Simulation summary

non-crystalline Ga-Zn oxide of metal composition Ga:Zn = 1:5, O atom (neighbours Ga at 1.89 Å (which has 4 O), Zn at 1.89 Å (3 O), Zn at 2.01 Å (4 O), Zn at 2.06 Å (4 O)), defect-free, quenched sample 2 / HSE06 ΔSCF on r2SCAN geometries (remark: not checked against measurements; a learned potential made the glass) / core-level O 1s binding-energy shift (relative to its element's mean in the defect-free film): 0.71 eV
uncovered (0001) face of cobalt, O atom (in ClMoO2; bonded to Mo, and to 3 Co of the surface) of reacted MoO2Cl2 (split into ClMoO2 (on Co) and Cl (on Co)), coverage 1.19 per nm² / RPBE ΔSCF on r2SCAN+rVV10 geometries (remark: not checked against measurements; other products may be lower) / core-level O 1s binding-energy shift (relative to O bonded to Mo in gaseous MoO2Cl2, after adding the adsorbate-free surface's work function): -2.92 eV
amorphous SiO2 on rutile SnO2(101), O atom (bonded to 1 Si at 1.69 Å and 2 Sn at 2.05 to 2.08 Å; 0.7 Å into the rutile SnO2 from the interface) in a stack / HSE06 ΔSCF (remark: atoms' shifts narrowly missed their lab check; one small model of the interface) / core-level O 1s binding-energy shift (relative to the mean line inside the rutile SnO2): 1.08 eV
sinoite (Si$_2$N$_2$O), oxygen vacancy defect complexed with a nitrogen-on-oxygen antisite defect, charge -1, atom: O with 2 Si at 1.62 to 1.63 Å, 3.6 Å from the defect / r2SCAN ΔSCF (remark: such values missed their lab check) / core-level O 1s binding-energy shift (relative to the perfect crystal): -0.65 eV / initial-state part of the O 1s shift (relative to the perfect crystal): -0.65 eV / final-state (screening) part of the O 1s shift (relative to the perfect crystal): 0.00 eV
a-InGaZnO$_4$ cooled at a rate of 270 × 10¹² K/s, O atom (of a hydroxyl; neighbours Zn at 1.97 Å (which has 4 O), In at 2.29 Å (6 O), In at 2.50 Å (6 O); H at 0.987 Å; 0.99 Å from the defect) at interstitial H (charge -1; as a hydroxyl; nearest metals Zn at 2.2 Å, Zn at 2.3 Å, In at 2.5 Å, In at 2.6 Å and In at 2.7 Å) / LAK ΔSCF on r2SCAN geometries (remark: a learned potential made the glass; metals trap two of the electrons, and in HSE06 such forms are almost never as stable as charge +1; includes a lasting rearrangement of the glass; without the cell's charged background, about 0.2 eV higher per unit of positive charge) / core-level O 1s binding-energy shift (relative to its element's mean in the defect-free film): 1.22 eV
monoclinic HfO$_2$(001) hydroxylated to 7.6 bridged OH groups/nm², O atom (in ClMoO2; bonded to Mo, and to Hf of the surface) of the adsorbed product of the step O-H* + MoO2Cl2 → O-MoO2Cl* + HCl, coverage 0.95 per nm² / r2SCAN ΔSCF on r2SCAN+rVV10 geometries (remark: not checked against measurements; the product may have lower forms) / core-level O 1s binding-energy shift (relative to O bonded to Mo in gaseous MoO2Cl2): -2.34 eV / initial-state part of the O 1s shift (relative to O bonded to Mo in gaseous MoO2Cl2): -0.89 eV / final-state (screening) part of the O 1s shift (relative to O bonded to Mo in gaseous MoO2Cl2): -1.45 eV
alpha-quartz SiO$_2$, native oxygen interstitial, charge 0, atom: O with 1 O at 1.48 Å and 1 Si at 1.66 Å, part of the defect / HSE06 ΔSCF on r2SCAN geometries (remark: such values missed their lab check) / core-level O 1s binding-energy shift (relative to the perfect crystal): 1.02 eV
monoclinic HfO2(001) on amorphous SiO2, O atom (bonded to 3 Si at 1.82 to 1.83 Å; 5.0 Å from the defect's centre; 3.3 Å into the amorphous SiO2 from the interface) at an O vacancy (charge +2; 0.5 Å into the monoclinic HfO2 from the interface) in a stack / HSE06 ΔSCF (remark: atoms' shifts narrowly missed their lab check; one small model of the interface; atoms move off their sites; not converged with the cell's size) / core-level O 1s binding-energy shift (relative to the same atom without the defect): 2.60 eV
Al$_2$O$_3$ on SiO$_2$ (both amorphous), O atom (bonded to 2 Si at 1.61 to 1.62 Å with an angle of 161°; 6.2 Å into the amorphous SiO2 from the interface) in a stack / PBEsol ΔSCF on HSE06 geometries (remark: atoms' shifts narrowly missed their lab check; one small model of the interface; includes this model's interface dipole) / core-level O 1s binding-energy shift (relative to the mean line inside the amorphous Al2O3): 0.52 eV / initial-state part of the O 1s shift (relative to the mean line inside the amorphous Al2O3): -0.16 eV / final-state (screening) part of the O 1s shift (relative to the mean line inside the amorphous Al2O3): 0.68 eV
Al-doped HfO$_2$/SiO$_2$ gate stack on Si(001), O atom (bonded to 3 Hf at 2.00 to 2.08 Å; 1.0 Å into the amorphous HfO2 from the SiO2/HfO2 interface nearest the channel's lower face) in a stack / HSE06 ΔSCF (remark: atoms' shifts narrowly missed their lab check; one small model of the interface; includes this model's interface dipole) / core-level O 1s binding-energy shift (relative to the mean line inside the amorphous SiO2 on the channel's upper face): -1.02 eV
Y$_2$O$_3$ on SiO$_2$ (both amorphous), O atom (bonded to 2 Si at 1.64 Å and 1 Y at 2.52 Å; 1.3 Å into the amorphous SiO2 from the interface) in a stack / PBEsol ΔSCF on HSE06 geometries (remark: atoms' shifts narrowly missed their lab check; one small model of the interface; includes this model's interface dipole) / core-level O 1s binding-energy shift (relative to the mean line inside the amorphous Y2O3): 3.43 eV / initial-state part of the O 1s shift (relative to the mean line inside the amorphous Y2O3): 2.00 eV / final-state (screening) part of the O 1s shift (relative to the mean line inside the amorphous Y2O3): 1.43 eV
amorphous InGaZnO_x (In/Ga/Zn molar ratio 2/1/1), O atom (neighbours Ga at 1.91 Å (which has 5 O), In at 2.06 Å (5 O), In at 2.09 Å (5 O)), defect-free, quenched sample 1 / LAK ΔSCF on r2SCAN geometries (remark: not checked against measurements; a learned potential made the glass) / core-level O 1s binding-energy shift (relative to its element's mean in the defect-free film): 0.06 eV
cation-terminated In$_{0.5}$Ga$_{0.5}$As(001) capped with Al$_2$O$_3$, O atom (bonded to 3 Al at 1.80 to 2.04 Å and 1 In at 2.15 Å; 4.6 Å from the defect's centre; 1.4 Å into the amorphous Al2O3 from the interface) at an O vacancy (charge +2; 4.5 Å into the amorphous Al2O3 from the interface) in a stack / PBEsol ΔSCF on HSE06 geometries (remark: atoms' shifts narrowly missed their lab check; one small model of the interface; the alloy is an ordered stand-in) / core-level O 1s binding-energy shift (relative to the same atom without the defect): 1.22 eV / initial-state part of the O 1s shift (relative to the same atom without the defect): 1.17 eV / final-state (screening) part of the O 1s shift (relative to the same atom without the defect): 0.05 eV
uncovered (111) face of copper, O atom (in CO; bonded to C) of reacted tricarbonyl(1,3-cyclohexadiene)ruthenium (split into C8H8O2Ru (on Cu) and CO (on Cu)), coverage 1.14 per nm² / RPBE ΔSCF on r2SCAN+rVV10 geometries (remark: not checked against measurements; other products may be lower) / core-level O 1s binding-energy shift (relative to O bonded to C in gaseous Ru(chd)(CO)3, after adding the adsorbate-free surface's work function): -3.01 eV
alpha-GaN, oxygen-on-nitrogen substitution complexed with a magnesium-on-gallium substitution, charge 0, atom: O with 3 Ga at 1.99 to 2.00 Å and 1 Mg at 2.05 Å, part of the defect / r2SCAN ΔSCF (remark: such values missed their lab check) / core-level O 1s binding-energy shift (relative to O on N's site at charge +1): -0.57 eV / initial-state part of the O 1s shift (relative to O on N's site at charge +1): -0.79 eV / final-state (screening) part of the O 1s shift (relative to O on N's site at charge +1): 0.22 eV
amorphous In-Ga-Zn oxide (In:Ga:Zn = 5:1:6), O atom (neighbours Zn at 1.91 Å (which has 4 O), In at 2.06 Å (5 O), In at 2.20 Å (6 O), Zn at 2.26 Å (5 O)), defect-free, quenched sample 2 / r2SCAN ΔSCF (remark: not checked against measurements; a learned potential made the glass) / core-level O 1s binding-energy shift (relative to its element's mean in the defect-free film): -0.27 eV
amorphous Al2O3 between Ru(0001) electrodes, O atom (bonded to 2 Al at 1.76 to 1.79 Å and 1 Ru at 2.12 Å; 2.2 Å into the amorphous Al2O3 from the electrode's outer plane) in a stack / PBEsol ΔSCF on r2SCAN geometries (remark: atoms' shifts narrowly missed their lab check; one small model of the interface; the stack has a lower, rebuilt form; the shift's zero is unsure by a few tenths of an eV) / core-level O 1s binding-energy shift (relative to the mean line 3 to 5.5 Å from the metal in the amorphous Al2O3): -1.10 eV / initial-state part of the O 1s shift (relative to the mean line 3 to 5.5 Å from the metal in the amorphous Al2O3): -0.13 eV / final-state (screening) part of the O 1s shift (relative to the mean line 3 to 5.5 Å from the metal in the amorphous Al2O3): -0.97 eV
amorphous InGaZnO_x (In/Ga/Zn molar ratio 1/1/2), O atom (of a hydroxyl; neighbours Zn at 1.96 Å (which has 3 O), Zn at 1.96 Å (4 O), In at 2.44 Å (6 O); H at 0.997 Å; 1.0 Å from the defect) at an O vacancy holding two H (charge +2; as one H on metal and a hydroxyl; the missing O was bonded to 1 In and 3 Zn; nearest metals Zn at 2.0 Å, Zn at 2.0 Å, In at 2.1 Å, Zn at 2.4 Å and Zn at 3.6 Å) / LAK ΔSCF on r2SCAN geometries (remark: a learned potential made the glass; without the cell's charged background, about 0.2 eV higher per unit of positive charge) / core-level O 1s binding-energy shift (relative to its element's mean in the defect-free film): 2.07 eV
baddeleyite (ZrO$_2$), oxygen vacancy defect complexed with a carbon-on-oxygen substitution, charge -2, on the O site with 4 Zr at 2.15 to 2.27 Å, atom: O with 3 Zr at 2.00 to 2.18 Å, 2.6 Å from the defect / PBEsol ΔSCF on r2SCAN geometries (remark: such values missed their lab check) / core-level O 1s binding-energy shift (relative to the same site in the perfect crystal): -0.63 eV / core-level O 1s binding-energy shift (relative to the mean over O's sites in the perfect crystal): -0.85 eV
non-crystalline HfO$_2$ confined between the (001) faces of two TiN electrodes, added O atom (bonded to 4 Ti at 1.89 to 1.90 Å; 3.2 Å into the electrode from the electrode's outer plane) at interstitial O (3.2 Å into the electrode from the electrode's outer plane) in a stack / LAK ΔSCF on r2SCAN geometries (remark: atoms' shifts narrowly missed their lab check; one small model of the interface; the stack has a lower, rebuilt form; the shift's zero is unsure by a few tenths of an eV; includes this model's interface dipole) / core-level O 1s binding-energy shift (relative to the mean line 3 to 5.5 Å from the metal in the amorphous HfO2 without the defect): -1.12 eV
uncovered (110) face of molybdenum, O atom (bonded to C; one of 3 alike) of intact adsorbed Mo(CO)6, coverage 0.89 per nm² / RPBE ΔSCF on r2SCAN+rVV10 geometries (remark: not checked against measurements; partly dissociated, with a bond stretched by over 18%; a charge-transfer final state, so the main line may lie higher) / core-level O 1s binding-energy shift (relative to O bonded to C in gaseous hexacarbonylmolybdenum, after adding the adsorbate-free surface's work function): -2.55 eV
amorphous InGaZnO_x (In/Ga/Zn molar ratio 1/3/2), O atom (of a hydroxyl; neighbours Ga at 1.89 Å (which has 4 O), Zn at 2.19 Å (5 O); H at 0.966 Å; 0.97 Å from the defect) at interstitial H (charge -1; as a hydroxyl; nearest metals Ga at 2.4 Å, Zn at 2.7 Å, Ga at 2.9 Å, In at 3.1 Å and In at 3.2 Å) / LAK ΔSCF on r2SCAN geometries (remark: a learned potential made the glass; metals trap two of the electrons, and in HSE06 such forms are almost never as stable as charge +1; includes a lasting rearrangement of the glass; without the cell's charged background, about 0.2 eV higher per unit of positive charge) / core-level O 1s binding-energy shift (relative to its element's mean in the defect-free film): 0.54 eV
bare α-Al2O3(0001), O atom (bonded to H and C) of intact adsorbed HCOOH, coverage 0.73 per nm² / HSE06 ΔSCF on r2SCAN+rVV10 geometries (remark: not checked against measurements; at best metastable, as a reacted form is lower; less sure, as electrons probably drifted into a level that the hole pulls down) / core-level O 1s binding-energy shift (relative to O bonded to H and C in gaseous HCOOH): 0.73 eV
Al$_2$O$_3$ on indium-terminated (001) InP, O atom (bonded to 2 Al at 1.72 to 1.81 Å with an angle of 137°; 2.7 Å into the amorphous Al2O3 from the interface) in a stack / PBEsol ΔSCF on HSE06 geometries (remark: atoms' shifts narrowly missed their lab check; one small model of the interface) / core-level O 1s binding-energy shift (relative to the mean line inside the amorphous Al2O3): -1.39 eV / initial-state part of the O 1s shift (relative to the mean line inside the amorphous Al2O3): -0.98 eV / final-state (screening) part of the O 1s shift (relative to the mean line inside the amorphous Al2O3): -0.41 eV